Formula & Symmetry & Case & Method & Result \\
\hline
Ge4STe3 & Pm & +3% biaxial strain parallel to (010) & r2SCAN+rVV10 & longest S–neighbour distance in the first coordination sphere 2.540 Å; out-of-plane strain ε⊥ for the (010) orientation -1.395 % \\
ZrHfSe10 & - & isolated sheet, biaxial strain ε∥ = -0.5% & vdW-DF-cx & E(ε) − E(0) 0.503 meV/atom; average in-plane stress (tensile positive) -0.429 N/m \\